Calculated properties

We ran binary-encounter-Bethe (BEB) theory on Hartree-Fock orbitals with an ωB97M-V threshold on gaseous HfCpMe3 (name: (cyclopentadienyl)trimethylhafnium) (remark: not checked against measurements) and found that its electron-impact ionisation rate coefficient for Maxwellian electrons at kT = 2 eV is 9.1e-16 m³/s. When a normal As-As bond close to the interface between Al2O3 and the As-terminated In0.5Ga0.5As(001) surface (1.2 Å into the In0.5Ga0.5As from interface 1, the upper As-terminated (001) face of In0.5Ga0.5As against Al2O3, at a site bonded to 1 As + 1 Ga + 1 In) is calculated with HSE (remark: one site in one model), the shortest distance across the site, As-As (charge state 0) is 2.52 Å. When an F atom (in F2Si; bonded to Si; one of 2 alike) of the adsorbed product of the step O-H* + O-SiF3* → (O)2SiF2* + HF (earlier: SiF4 binds at O-H and loses F as HF) on amorphous SiO2 surface at a coverage of 4.1 OH per nm² (adsorbed at a surface density of 0.69 × 10¹⁴ per cm²) is calculated with PBEsol ΔSCF on r2SCAN+rVV10 geometries (remark: not checked against measurements; one small patch, and a learned potential made the glass; the surface is metastable, as it has a lower form; the product may have lower forms), the F 1s BE shift (reference: F attached to Si in SiF4 vapor) is -1.31 eV. We ran DFT-LDA on layered hexagonal (held flat) AlN with Mg on 12.5% of the cation sites and Hf on 12.5% of the cation sites, with the dopants filling adjacent basal planes in turn (stress-free, Al36Mg6Hf6N48 cell) (remark: not checked against measurements) and found that its cell length a is 3.393 Å and its c lattice parameter is 4.155 Å. We ran r2SCAN-D4/SMD//B3LYP-D4 with no outer waters on the aqueous conversion of [Ce(C2H3O3)(H2O)7]²⁺ (dodecahedral, doublet, ligand bound by 1 carboxyl O, protonated at alcohol O) to [Ce(C2H3O3)(H2O)6]²⁺ (dodecahedral, doublet, ligand bound by 1 alcohol OH and 1 carboxyl O, protonated at coordinated alcohol O) (balanced by liquid water; ligand, in any protonation state: glycolate) (remark: not checked against measurements; Ce's f orbital was held fixed, which can move it by several kJ/mol) and found that its standard Gibbs energy change (ΔG°, 25 °C) is -0.9 kJ/mol. When antipolar orthorhombic (Pbca) HfO2 with La on 12.5% of the cation sites and compensating vacancies on 3.12% of the O sites (clamped to the polar phase's (111) plane at +2% biaxial strain, in its own lowest orientation, one quasi-random Hf28La4O62 cell) is calculated with r2SCAN+rVV10, the effective CN of La is 7.2, the average first-shell bond length of La is 2.442 Å, the effective CN of Hf is 6.4, the average first-shell bond length of Hf is 2.137 Å, the effective CN of O is 3.2 and the average first-shell bond length of O is 2.150 Å. When H(ads) on CoSi2(111) (Si termination, Cl precoverage 9.0 nm⁻²) (slab cell with a surface area of 1.12 nm²) is calculated with optB88-vdW//rev-vdW-DF2 (remark: the same calculation in rev-vdW-DF2 missed its lab check on clean surfaces; the surface itself rearranges; may include a further rebuilding of the surface), the formation energy E_f with respect to gaseous H2 is -0.16 eV and the ΔE_ads relative to the clean surface (positive = weaker adsorption) is 0.15 eV. We ran PBEsol ΔSCF on r2SCAN+rVV10 geometries on a Si atom (in Cl3Si; bonded to 3 Cl, and to O of the surface) of reacted SiCl4 (split into Cl3Si (on La and O) and Cl (on La)) on clean hexagonal La2O3(0001) (adsorbed at a surface density of 0.83 × 10¹⁴ per cm²) (remark: its lab check passed, but had no case like this; other products may be lower; a little less sure, as it converged slowly) and found that its binding energy E_b of the silicon 2p3/2 level with respect to the vacuum level of the surface without adsorbates (calibrated to one measured line) is 107.94 eV. We ran HSE06 ΔSCF on r2SCAN+rVV10 geometries on an F atom (bonded to 2 Hf of the surface) of reacted F2 (split into 2 × F (on Hf)) on bare monoclinic-phase HfO2 (001) substrate (adsorbed at a surface density of 0.95 × 10¹⁴ per cm²) (remark: not checked against measurements; the surface is metastable, as it has a lower form; other products may be lower) and found that its F 1s binding energy shift relative to F bonded to F in gas-phase F2 is -5.71 eV. We ran GGA-PBEsol on randomly placed Sn atoms on Rh sites in Rh in Fm-3m (2.9 per 100 lattice sites) and found that its electronic density of states at the Fermi energy, N(E_F) is 1.2 states/(eV atom). We ran DD-r2SCAN on the point defect F_O in cubic Y2O3 (net spin moment: 0 μB for charge +1, 1 μB for charge 0) (remark: the host also self-traps holes; such values missed their lab check) and found that its spectral width of the emission at T = 0 K (h⁺ capture, initial q = 0) is 0.57 eV. We ran ωB97M-V/SMD//B3LYP-D4 on the first transition state in the aqueous cleavage of the Ti-N bond of TiF3-NHTi(OH)3 (a cluster model of the oxidised surface of a nitride of Ti) by H2O2 (keeping its O-O bond) (3 further explicit waters, etchant at 1 mol/L, a path on which the metal first binds the new group; at this point: Ti-O forms) and found that its WBI of the Ti–N bond to the leaving group is 0.44, its intrinsic atomic orbital (IAO) charge on the Ti center is 1.63 e, its IAO atomic charge on the departing N atom is -0.94 e and its Wiberg index of the developing Ti···O bond is 0.04. We ran r2SCAN on HSE06 geometries on the (Zr_Al + Ca_Al) complex in w-AlN (charge -1, spin 1/2, about Cs symmetry, nucleus: N with 3 Al at 1.88 Å and 1 Zr at 2.15 Å, 2.15 Å from the atom with the most spin) (remark: in a test radical the isotropic part was over 25% off the all-electron value) and found that its isotropic hyperfine parameter A_iso of ¹⁴N is 0.95 MHz and its dipolar hyperfine coupling T of ¹⁴N (A∥ = A_iso + 2T) is 1.75 MHz. When the (v_O + N_O) complex in θ-Al2O3 in C2/m (charge 0, spin 1/2, on the O site with 3 Al at a mean 1.83 Å and the O site with 4 Al at a mean 1.93 Å, about Cs symmetry, nucleus: Al with 3 O at 1.75 to 1.78 Å, with the most spin) is calculated with r2SCAN on HSE06 geometries (remark: this charge is never the stable one), the ²⁷Al nuclear quadrupole coupling constant (NQCC) is 6.07 MHz and the site spin magnetisation (Voronoi-cell integration) is 0.477 electrons. When the Al(111)/wz-Al0.86Sc0.14N(0001)/Al(111) heterostructure under short-circuit conditions (film: 8 cation layers, single domain, alloy ordering: zigzag minority-cation chains, electrodes: FCC Al strained to film, interfaces: abrupt) is calculated with RPBE on r2SCAN+rVV10 geometries (remark: the same calculation in r2SCAN+rVV10 missed its lab check; an electrode reconstructed; includes any change in the interface's bonding), the change in electron Schottky barrier height on polarization reversal (P away from minus toward the electrode) is -0.23 eV. When MgZnO2 (Pmc21) with Ga on 3.12% of the Zn sites (6.6×10²⁰ cm⁻³) (ordered alloy, periodic array of neutral dopants, at the undoped r2SCAN lattice, no spin-orbit coupling) is calculated with TASK on r2SCAN geometries (remark: the same calculation in HSE06 missed its lab check), the conductivity effective mass along a for the undoped host with rigid bands filled to the same electron concentration is 0.446 m₀, the electron optical effective mass along b from the rigid bands of the pristine host at equal carrier density is 0.473 m₀ and the conductivity effective mass along c (pristine host, rigid-band model, same electron density) is 0.458 m₀. When an O atom (bonded to 1 In and 2 Ga at 1.84 to 2.11 Å) (the higher in coupling of 2 such) in a-InGaZnO (In:Ga:Zn = 2:3:1) (sample 6, generated by quenching, no defect introduced) is calculated with HSE06 on r2SCAN geometries (remark: such values missed their lab check; a learned potential made the glass), the NQCC C_Q for ¹⁷O is 4.52 MHz. When [Rh(C6H5N3)(OH)(H2O)4]2+ in water (octahedral, singlet, ligand bound by 1 ring N, protonated at ring N; ligand, in any protonation state: benzotriazole) is calculated with ωB97M-V/SMD//B3LYP-D4 with no outer waters, the WBI(Rh–N_ring) is 0.48, the Rh–OH Wiberg bond index is 0.61, the smallest Wiberg bond order among the Rh–OH2 bonds is 0.24 and the WBI_max(Rh–OH₂) is 0.35. We ran PBEsol ΔSCF on r2SCAN+rVV10 geometries on a surface In atom (bonded to 3 As, and to F of the adsorbate; 0.4 Å below the adsorbate-free surface's top heavy atom) beside reacted NF3 (split into F2N (on As) and F (on Ga and In)) on bare In0.5Ga0.5As(110) (coverage 0.69 per nm²) (remark: its lab check passed, but had no case like this; the alloy is an ordered stand-in; other products may be lower) and found that its ΔBE(In 3d5/2) vs. the substrate peak is 0.30 eV. When Be/Ge co-substituted wurtzite GaN with cation-site fractions of 4.17% Be and 4.17% Ge (unstressed, disorder represented by a single Ga44Be2Ge2N48 quasirandom cell) is calculated with r²SCAN (remark: not checked against measurements), the thickness coupling coefficient kt² is 1.2 %. When the (Mg_Si + Be_Si) complex in 4H-SiC in P63mc (Si(h)–Si(h) pair, M = 1 μB (q = -1), M = 0 μB (q = -2), metastable at q = -2) is calculated with DD-r2SCAN (remark: the spin is unsure; such values missed their lab check), the vertical PL energy, conduction band electron captured by the defect at q = -1 is 1.79 eV, the Franck-Condon photoionization energy for electron release from charge -2 is 2.57 eV, the vertical emission energy for radiative capture of a hole by the defect in charge state -2 is 0.93 eV and the vertical valence-band-to-defect transition energy, initial charge -1 is 1.71 eV. When the band of the Mo-Cl stretch of Cl bonded to Mo (mixed with the skeletal bend at Mo bonded to Cl, two O and S; one mode per cell) at the reacting site after the step S-H* + MoO2Cl2 → S-MoO2Cl* + HCl on (2×1)-reconstructed Ge(100) surface with each dimer capped by one SH and one H and all SH on the same side of the row (1.3 nm² per periodic cell) is calculated with rev-vdW-DF2 (remark: the product may have lower forms), the harmonic frequency is 403 cm-1. We ran harmonic transition-state theory on r2SCAN+rVV10//rev-vdW-DF2 on Al(CH3)3* dissociation to Al(CH3)2* + CH3* on Sc-precovered Al3Sc(111) (Al/Sc termination, 10.3 Sc adatoms nm⁻²) (slab cell with a surface area of 1.16 nm²) (remark: the same calculation in rev-vdW-DF2 missed its lab check on clean surfaces' barriers; may include the slab's own magnetism; the barrier may be too high, as the path starts above the reactants' lowest state) and found that its log10 of the backward rate constant in site⁻¹ s⁻¹ at 300 °C and unit coverages is 6.1. We ran HSE06-D3(BJ) on r2SCAN+rVV10 geometries on ZrSSe on HfSe2 with the Se plane at the interface (Se-Zr-S upward), midway between AbC AbC and AbC BcA stacking (stacking listed bottom to top, anions in uppercase, layers strained to a common in-plane lattice constant) (remark: not checked against measurements) and found that its change in electrostatic potential from the bottom vacuum to the top vacuum is 45.0 mV.